Computed values

Q: What does LAK give for Be2 Re1 [P63/mmc, No. 194] (r2SCAN-optimized geometry)?
A: The average carrier speed at the Fermi level is 6.69 ×10⁵ m/s.

Task: estimate the r2SCAN+rVV10 result for a full inhibitor layer of 1,3-dimethylimidazol-2-ylidene (bound by IMe → C5H7N2* + ½ H2) on bare W(110) (1.48 nm² cell, 3.4 molecules per nm²) (remark: the full layer is bonded otherwise than a lone molecule).
Answer: mean C-W bond length to the surface 2.29 angstrom, Bader charge of the largest adsorbed moiety of a molecule, averaged over the molecules -0.72 e and change in surface dipole moment per simulation cell from the uninhibited surface (positive when its positive end faces outward) 2.50 e Å

Task: estimate the DD-PBE0 result for H interstitial in an amorphous Ga-Zn mixed oxide (Ga:Zn = 1:1 by moles of metal) (mean across sites, EF at CBM, reservoir ½H2) (remark: a learned potential made the glass; not checked against measurements).
Answer: formation energy in charge state +1 0.41 eV and formation energy in charge state -1 (hydride configurations only for charge -1) 0.05 eV

Q: What does RPBE//rev-vdW-DF2 give for Al(acac)I2 adsorbed on Al/Rh-terminated RhAl(110) (acac: acetylacetonate) (remark: the same calculation in rev-vdW-DF2 missed its lab check; an adsorbate has partly split; some starts fell apart, so it may be short-lived)?
A: The adsorption energy, with more negative values meaning stronger binding is -1.47 eV and the formation energy referenced to solid Al and gas-phase CH4, H2O, HI and H2 is 1.05 eV.

Task: estimate the B2GP-PLYP-D3(BJ)//ωB97X-D3(BJ) result for the gas-phase dissociative ionization e⁻ + WOCl4(OMe2) → WOCl4 + Me2O⁺ + 2 e⁻ (remark: not checked against measurements).
Answer: thermodynamic threshold energy at 0 K 10.63 eV

Task: estimate the r2SCAN ΔSCF on r2SCAN+rVV10 geometries result for an O atom (bonded to 2 Si and Ni of the surface) of reacted O3 (split into O (on Si) and 2 × O (on Ni and Si)) on pristine NiSi(010) in the Pnma setting with b as the smallest lattice parameter (adsorbed at a surface density of 0.89 × 10¹⁴ per cm²) (remark: not checked against measurements; the thin slab distorts; the surface is metastable, as it has a lower form; other products may be lower).
Answer: core-level O 1s binding-energy shift (relative to O bonded to 2 O in gaseous O3, after adding the adsorbate-free surface's work function) -11.50 eV, initial-state part of the O 1s shift (relative to O bonded to 2 O in gaseous O3, after adding the adsorbate-free surface's work function) -6.94 eV and final-state (screening) part of the O 1s shift (relative to O bonded to 2 O in gaseous O3, after adding the adsorbate-free surface's work function) -4.56 eV

Q: What does rev-vdW-DF2 give for Si(CH3)3(OC(CF3)(CHC(CF3)(O))) adsorbed on Cu(111) (remark: this method missed its lab check on binding energies)?
A: The adsorption Gibbs free energy ΔG_ads(T, p) at T = 200 °C and p = 10 Pa, harmonic approximation is 0.72 eV, the adsorption Gibbs free energy ΔG_ads(T, p) at T = 300 °C and p = 10 Pa, harmonic approximation is 1.04 eV and the adsorption Gibbs free energy ΔG_ads(T, p) at T = 400 °C and p = 10 Pa, harmonic approximation is 1.36 eV.

Q: What does transition-state theory on HSE06-D3(BJ)//r2SCAN+rVV10 give for the reaction O-H* + Ru(EtCp)2 → O-Ru(EtCp)* + EtCpH (Ru(EtCp)2 = bis(ethylcyclopentadienyl)ruthenium) at a full inhibitor layer of pivalic acid (bound by tBuCOOH + OH* → C5H9O2* + H2O; 2.8 per nm²), less one molecule per cell, on amorphous SiO2 with 4.1×10¹⁴ OH/cm² (A = 1.45 nm², P = 10 Pa) (remark: not checked against measurements; one patch of a glass that a learned potential made; the separated products may be too high; the slab has a lower form; with estimated vibrations)?
A: The Arrhenius activation energy for desorption of the gaseous product at 250 °C is 1.12 eV and the log10(k_des/s⁻¹) of the gaseous product at 250 °C is 7.0.

Task: estimate the ωB97M-V//PBE0-D3(BJ) result for the gas-phase reaction CH3NHCH2CH2N(CH3)CH3 → CH3NHCHCH2 + HN(CH3)2 (remark: this method missed its lab check on main-group barriers).
Answer: ΔH‡ at 298 K for one step 259.1 kJ mol⁻¹

Task: estimate the GGA-PBEsol result for Sc in place of Al at the Al3Sc(111) / TaN(0001) (WC-type, Ta-terminated) coincidence interface (one antisite atom per 0.87 nm², 1:4 coincidence of surface cells, 0° rotation, TaN strained by -1.6% and -1.6%) (remark: the same calculation in r2SCAN missed its lab check; an idealized interface, with no sites tried inside the TaN; the conductor would break within itself first).
Answer: ΔW_sep per antisite (Rice–Wang), antisite on the Al3Sc fracture surface, negative if embrittling -0.61 eV

Task: estimate the r²SCAN result for Zr in an interstitial position in diamond cubic elemental silicon [Fd-3m, No. 227] (net spin moment: 3 μB for charge +1, 2 μB for charge 0) (remark: the spin is unsure; this method missed its lab check).
Answer: transition level ε(0/1+) measured from the VBM 0.56 eV and transition level ε(0/1+) measured down from the CBM 0.21 eV
As measured, Si (Fd-3m) has a defect level below the conduction band of 0.41 eV (single crystal, for Zr, donor, interstitial Zr, DLTS).

Q: What does LAK with a full core hole on r2SCAN geometries give for the mean spectrum of 8 random O atoms in In-Ga-Zn oxide (amorphous, 5:1:3 metal atomic ratio) (quenched, defect-free, sample ID 2, 1 eV broadening applied, energy calibrant: measured ZnO peak) (remark: not checked against measurements; a learned potential made the glass)?
A: The oxygen K-edge photoabsorption cross section at peak 1 of 2 is 0.83 Mb and the O K-edge XAS intensity at the top of peak 2 of 2 (as a cross section) is 0.82 Mb.

Q: What does LAK on r2SCAN geometries give for an O atom (bonded to 4 In; 3.05 Å from the defect) at interstitial H (charge -1; as H on metal; nearest metals Zn at 1.7 Å, In at 1.9 Å, Ga at 2.4 Å, Zn at 3.2 Å and In at 3.3 Å) in In-Ga-Zn oxide (amorphous, 3:1:2 metal atomic ratio) (remark: such values missed their lab check; a learned potential made the glass; usually not the lowest form at this charge)?
A: The ¹⁷O NMR quadrupolar coupling parameter C_Q is 2.26 MHz.

Q: What does rev-vdW-DF2 give for CH2C(CH)NCH on Si-terminated CoSi2(111)?
A: The d_min(C–Si), adsorbate C to surface Si is 1.86 angstrom, the d_min(C–Co), adsorbate C to surface Co is 2.11 angstrom, the C–H bond length in the adsorbate is 1.10 angstrom, the longest carbon-nitrogen bond length in the adsorbate is 1.39 angstrom and the maximum C–C bond distance in the adsorbate is 1.49 angstrom.

Q: What does optB88-vdW//rev-vdW-DF2 give for the surface step Al(Me-amd)(CH3)* → Al(CH3)* + Me-amd* on the Al/Ni-terminated NiAl(110) surface (Me-amd: N,N'-dimethylacetamidinate) (remark: this method puts whole depositions too far uphill)?
A: The reaction energy with each species adsorbed separately is 0.41 eV.

Task: estimate the r²SCAN result for an O atom (bonded to 2 In, 1 Ga and 1 Zn; 3.41 Å from the defect) at interstitial H (charge -1; as a hydroxyl; nearest metals Ga at 2.4 Å, Zn at 2.5 Å, Zn at 2.5 Å, Ga at 2.8 Å and In at 3.0 Å) in amorphous In-Ga-Zn oxide (In:Ga:Zn = 1:4:1) (remark: such values missed their lab check; a learned potential made the glass; it may ionize in a larger cell; metals trap two of the electrons, and in HSE06 such forms are almost never as stable as charge +1).
Answer: ¹⁷O NMR quadrupolar coupling parameter C_Q 1.92 MHz and EFG tensor asymmetry 0.72